1. TiNb<sub>3</sub>C<sub>4</sub> (Pm-3m, #221): PET-OMAD-S (machine-learned potential) transverse speed of sound in a polycrystal 4.578 km/s, elastic Debye temperature 686.1 K
2. Rh<sub>2</sub>AlZn (P4/mmm, #123): PET-OMAD-S (machine-learned potential) transverse speed of sound in a polycrystal 3.196 km/s, elastic Debye temperature 450.2 K
3. Ge<sub>2</sub>SiC (P-4m2, #115), +1.5% biaxial strain in the (001) plane: GGA-PBEsol transverse speed of sound in a polycrystal 3.976 km/s, elastic Debye temperature 513.0 K
4. Na<sub>4</sub>Br<sub>3</sub>Cl (Pm-3m, #221): GGA-PBEsol transverse speed of sound in a polycrystal 2.055 km/s, elastic Debye temperature 232.8 K